Calculated properties

According to PET-OMAD-S (machine-learned potential), Hf₃P₂S₃ (No. 189) has a formation enthalpy of -1.20 eV/atom.